When a neutral Ca vacancy (14-fold site) in Ca3Pt3Cu (space group Cmcm) (42-atom cell) is calculated with HSE06, the near-Fermi-level density of states (DOS, window half-width ≈ 0.4 eV) is 0.317 states/eV per atom. We ran MACE-MPA-0 (machine-learned potential) on Fe on the Mn site in ordered Zr0.5Ti1.5Mn (space group P4/mmm) (site fraction 1/8) and found that its substitution energy is -0.20 eV. When a neutral native Mg interstitial in Mg3Si2 (space group P4/mbm) (40-atom simulation cell) is calculated with HSE06, the near-Fermi-level density of states (DOS, window half-width ≈ 0.4 eV) is 0.264 states/eV per atom. When the (010) facet of La2NiSb (space group Pnma) (6.7 Å slab) is calculated with HSE06, the calculated bandgap energy is 0.00 eV. When a neutral H vacancy (site 1 of 2) in Li2H4O2BrI (space group Pmm2) (40-atom cell, from the pure elements) is calculated with LDA (remark: doubtful: it includes the strain energy of another functional's geometry), the formation energy E_f is 2.56 eV. We ran PET-MAD-S 1.6 (machine-learned potential) on a neutral vacancy on the La sublattice (15-fold site) in La2AlSi (space group Pmc21) (32-atom cell, chemical potentials of the pure elements) and found that its formation energy E_f is 2.66 eV. When Y8FeGa2 (space group C2/m) is calculated with MS0 (remark: doubtful: it includes the strain energy of another functional's geometry), the ΔHf is -0.21 eV atom⁻¹. We ran HISS on the (110) facet of In6GaBi2 (space group C2/m) (9.3 Å slab) and found that its near-Fermi-level density of states (DOS, window half-width ≈ 0.2 eV) is 0.357 states/eV per atom. We ran r2SCAN on Cs2BiF6 (space group Fm-3m) and found that its V/N is 22.4 Å^3/atom. We ran HSE06 on YNiCuZn (space group R3m) and found that its near-Fermi-level density of states (DOS, window half-width ≈ 0.4 eV) is 0.446 states/eV per atom. When a neutral vacancy on the Ta sublattice in ScTaC2 (space group Pmmn) (32-atom cell, chemical potentials of the pure elements) is calculated with PBEsol, the formation energy E_f is 9.54 eV. We ran PBEsol on the (111) facet of RhNi3 (space group Pm-3m) (6.2 Å slab) and found that its near-Fermi-level density of states (DOS, window half-width ≈ 0.2 eV) is 1.688 states/eV per atom, its spin polarization around the Fermi energy is -56.55 %, its largest local magnetic moment (spin contribution) is 0.864 μB, its MAE (positive for easy axis) is 0.066 meV per atom, its areal magnetocrystalline anisotropy energy density of the film (easy axis positive) is 0.580 mJ/m² and its atomic orbital magnetic moment (most magnetic element) is 0.046 μB. When the (11-20) facet of Zr2BTe (space group P63/mmc) (9.0 Å slab) is calculated with LDA, the near-Fermi-level density of states (DOS, window half-width ≈ 0.2 eV) is 0.509 states/eV per atom. When Ti2PdSi2 (space group P4/mbm) is calculated with optB88-vdW (remark: doubtful: it includes the strain energy of another functional's geometry), the ΔHf is -0.69 eV atom⁻¹. When the (001) facet of Mn6Co5Pt (space group Immm) (6.1 Å slab) is calculated with r2SCAN, the net spin moment is 2.68 Bohr magnetons per atom. We ran r2SCAN+SOC on a neutral Ta antisite on the W site in TaWMoSi6 (space group I4mm) (36-atom cell, chemical potentials of the pure elements) and found that its formation energy E_f is -0.26 eV. When Fe on the Ru site in CsCl-type TiRu (site fraction 1/16) is calculated with PBEsol, the substitution energy is 0.67 eV. We ran PBEsol on a neutral vacancy on the Nb sublattice in LaGe2NbO8 (space group I-4) (60-atom simulation cell) and found that its total spin moment per cell is 3 μB and its largest local magnetic moment (spin contribution) is 0.389 μB. When the (110) facet of CuAsO4 (space group I41md) (6.7 Å slab) is calculated with PBEsol, the calculated bandgap energy is 0.27 eV. We ran r2SCAN on a neutral native Sb interstitial in Ti5In2Sb (space group I4/mmm) (32-atom simulation cell) and found that its near-Fermi-level density of states (DOS, window half-width ≈ 0.4 eV) is 0.792 states/eV per atom. We ran PBEsol on MgScIr2Ga2 (space group P-3m1) and found that its ΔHf is -0.62 eV atom⁻¹. When the (110) facet of AuAsTe (space group P21/c) (8.4 Å slab) is calculated with r2SCAN, the conduction band minimum below the vacuum level is 4.63 eV. When Cu on the Zn site in AgZnBi (space group C2/m) (site fraction 1/8) is calculated with r2SCAN, the unit cell dimension a is 8.007 Å, the b is 4.604 Å, the unit-cell parameter c is 8.043 Å, the average nearest-neighbor distance at the 8-coordinate dopant site is 2.745 Å and the relative change in volume per atom is -0.565 %. When Ca4Bi2AsPO12 (space group Cm) is calculated with r2SCAN, the isotropic shear modulus μ (Hill approximation) is 32.94 GPa, the isotropic Young's modulus in the Voigt–Reuss–Hill (VRH) scheme is 85.72 GPa, the Ca2BiAsO6–Ca2BiPO6 mixing energy (Cmc21 endmembers as reference) is 1.100 meV per atom, the Poisson's ratio from the Hill-averaged bulk and shear moduli is 0.301, the longitudinal sound speed in the polycrystalline material is 4.800 km s⁻¹ and the S-wave velocity of the polycrystalline material is 2.561 km s⁻¹.